Computed values

- MgSc2GeO6 (P-6m2): DFT-HSE06 ΔHf -2.84 eV per atom
- MnCo3Pt2Ni2 (P-4m2), at 16 gigapascals: MS-B86bl mean density of states in a window of roughly ±0.2 eV centred on EF 0.551 states/eV per atom, spin polarization near the Fermi level -27.99 %, highest spin magnetic moment among all atomic sites 3.522 Bohr magnetons
- ZrMnGe (P-62m), parallel (FM) spin order: DFT-r2SCAN magnetization M 0.95 μB per atom
- La2NiZnO6 (C2/m): PBEsol+SOC (remark: doubtful) hole effective mass (harmonic mean over directions) 3.309 m_e
- ScRh4In3 (Pmmm), uniaxial strain ε = +1.5% along [010]: DFT-r2SCAN mean density of states in a window of roughly ±0.2 eV centred on EF 0.298 states/eV per atom, strain energy 1.759 meV per atom, uniaxial stress σ (positive in tension) 2.404 GPa
- KMnCl3 (Pm-3m), -3% biaxial strain in the (111) plane, other dimensions held: DFT-PBEsol (remark: doubtful) average electron effective mass 2.24 m_e
- CdBi2S4 (R-3m), +1.5% uniaxial strain along [1-100]: r2SCAN+D3(BJ) average electron effective mass 0.24 m_e
- PbRu2S6 (P-31m), at 6 gigapascals: DFT-r2SCAN volume change -5.354 %
- Na2CdBr4 (Cmmm), uniaxial strain ε = -0.75% along [001]: DFT-HSE06 cell volume per atom 30.0 A^3/atom
- InAl4N2As3 (I-4m2): DFT-PBEsol Debye temperature from elastic constants 353.5 K
- CdSiAsP (I212121): MACE-MPA-0 (machine-learned potential) cell volume per atom 23.2 A^3/atom
- La3AgO6 (P2/m), fixed La3CuO6 cell: evGW0@r2SCAN calculated bandgap 3.00 eV